Formula	System	Method	Remark	Result
dissociation of adsorbed CH3NH to adsorbed CH3 and NH on Sc/Si-terminated ScSi(010) (c < a < b setting)	-	harmonic transition-state theory on rev-vdW-DF2	this method missed its lab check on barriers; the program warned about an electronic state	log10 of the reverse rate coefficient in s⁻¹ per surface site at 300 °C, for unit coverages of the reacting species -2.7
substitutional fluorine impurity (F_O) in low-density (5.24 g cm⁻³) amorphous InGaZnO4	EF at the conduction band edge, referenced to half the total energies of F2 and O2	DD-PBE0	a learned potential made the glass; not checked against measurements	σ of the defect formation energy E^f over all sampled sites for q = +1 0.27 eV
Pb single atom on defective free-standing 1H-WS2 monolayer with a four-atom vacancy (1 W + 3 neighbouring S) cut from the upper side	-	r2SCAN+rVV10	this method missed its lab check	E_sheet + E_free atom − E_sheet+atom at the most stable site 3.21 eV; relative energy of the permeation transition state (reference: isolated atom) -1.31 eV; energy at the most stable site relative to bulk Pb -0.11 eV; saddle-point energy for Pb permeation through the sheet, relative to bulk Pb 1.79 eV; energy change from an adatom on the pristine sheet to the most stable site -2.26 eV; energy at the top of the pass-through path measured from the adatom state on the pristine monolayer -0.37 eV
antipolar Pbca polymorph of Hf0.5Zr0.5O2 co-substituted with aluminum (12.5% of metal sites) and germanium (6.25% of metal sites) and compensated by oxygen vacancies (3.12% of oxygen sites)	stress-free, Hf13Zr13Al4Ge2O62 SQS supercell, one configuration	HSE06 on r2SCAN+rVV10 geometries	not checked against measurements; the polar phase is strongly distorted	energy relative to the polar orthorhombic Pca2_1 phase 17.9 meV per formula unit
gas-phase reaction [GaMe2(NEt2)]2 → 2 GaMe2(NEt2)	-	a collision-limit estimate on r2SCAN-D4//PBE0-D3(BJ)	not checked against measurements	upper-bound log10 k(p→∞) at 200 °C, with k in s⁻¹ 1.7; upper-bound log10 k(p→∞) at 300 °C, with k in s⁻¹ 4.9; upper-bound log10 k(p→∞) at 400 °C, with k in s⁻¹ 7.1
CH2CHCHCH2/Ru(0001) adsorption system	-	RPBE//rev-vdW-DF2	the same calculation in rev-vdW-DF2 missed its lab check on binding energies	harmonic Gibbs free energy of adsorption at 10 Pa and 200 °C 0.29 eV; harmonic Gibbs free energy of adsorption at 10 Pa and 300 °C 0.58 eV; harmonic Gibbs free energy of adsorption at 10 Pa and 400 °C 0.86 eV
Ti-O bond scission by aqueous OH⁻ in Ti(OH)3-OSi(OH)3 (a model cluster for Ti silicate)	3 additional explicit water molecules, 1 M etchant, hydrolysis	LC-ωPBE-D3(BJ)/SMD//B3LYP-D4	this method missed its lab check; the vibrations don't confirm a saddle; includes the metal's uptake of water; the metal may hold too few waters; forms with a further bridge, which can be much lower, were left out	transition-state Gibbs energy with respect to the separated reactants (Ti–O scission, 25 °C) -9.4 kJ mol⁻¹
hydrogenated a-SiCN containing 21 atom % H (Si46N32C26H28 supercell)	one Ar atom, lowest-energy solute site in one amorphous cell, centred 2.08 Å from the nearest atom of the solute-free host, minimum solute–host separation r(Ar–H) = 2.59 Å	r2SCAN+rVV10	not checked against measurements; the glass is a bond-switching model; bonds of the glass change	solution energy (relative to the free gas, negative if bound) -0.17 eV; ΔZPE of dissolution 0.01 eV
electron-induced dipolar dissociation of gaseous ZnFBr into Br⁻ and ZnF⁺	-	CCSD(T)//ωB97X-D3(BJ)	not checked against measurements	thermochemical onset at 0 K 9.99 eV
gaseous FeH(CO)4	name: tetracarbonylhydridoiron	PBE0-D3(BJ)//ωB97X-D3(BJ)	not checked against measurements; the double hybrid and the other functionals disagree	VEA 1.71 eV; adiabatic electron affinity EA_ad 2.47 eV; vertical detachment energy (VDE) of the anion 3.14 eV
decomposition of adsorbed Ta(NH2) to adsorbed Ta(NH) and adsorbed H on the nitrogen-terminated (10-11) face of ε-TaN	-	r2SCAN+rVV10//rev-vdW-DF2	this method puts whole depositions too far uphill	reaction energy with each species adsorbed separately -1.00 eV
solid Ga(C13H20N2O2)Cl (C13H20N2O2 has SMILES CC([O-])=CC(C)=NCCCN=C(C)C=C(C)[O-])	P-1 molecular crystal with 2 formula units in the primitive unit cell	r2SCAN-D4//rev-vdW-DF2	the same calculation in rev-vdW-DF2 missed its lab check on differences between like compounds	energy of sublimation in the static-lattice approximation 145.7 kJ mol⁻¹; approximate solid-to-gas enthalpy change at 298 K (static energy change − 2RT) 140.8 kJ mol⁻¹; D4 term of the sublimation energy excluding zero-point and thermal effects 78.2 kJ mol⁻¹